Calculated properties

r2SCAN+rVV10, averaged at 300 K run on tetragonal BaS3 in P-421m finished: mean hole mass = 1.52 mₑ
r2SCAN+rVV10 run on tetragonal Lu2Pd2Pb in P4/mbm finished: density = 12.21 g/cm³, energy above competing phases = -38 meV/atom, cohesive energy = 5.10 eV/atom, states at Fermi level = 0.53 per eV per atom
r2SCAN run on hexagonal ZrIrGe in P-62m finished: net magnetic moment = 0.00 μB/atom
r2SCAN run on orthorhombic BaCdO2 in Cmcm finished: density-of-states mass of the electrons = 0.46 mₑ, electron mass in the lightest direction = 0.39 mₑ, electron mass in the heaviest direction = 0.53 mₑ, electrons' distance to the next band at their edge = 2.38 eV, density-of-states mass of the holes = 3.45 mₑ, hole mass in the lightest direction = 0.64 mₑ
r2SCAN run on trigonal Mo6BC2 in P-31m finished: volume = 12.7 Å³/atom
r2SCAN+rVV10 run on tetragonal AgAlCl4 in I-4 finished: density = 2.88 g/cm³, energy above competing phases = 11 meV/atom, cohesive energy = 3.48 eV/atom
DD-r2SCANH with spin-orbit coupling run on monoclinic KBaNbO4 in Cm finished: calculated band gap = 4.29 eV
r2SCAN run on ThH2I2 in P-3m1, temperature: 300, carriers: holes, doping: 19 finished: mobility of holes at 300 K by AMSET along the second-best axis = 43 cm²/(V s), share of polar phonons in the pure crystal's scattering of holes at 300 K = 95 %, mobility with 10¹⁹ holes per cm³ at 300 K by AMSET = 43 cm²/(V s), conductivity with 10¹⁹ holes per cm³ at 300 K by AMSET = 69 S/cm, peak figure of merit with holes at 300 K for an assumed lattice = 0.23, holes' deformation potential = 3.3 eV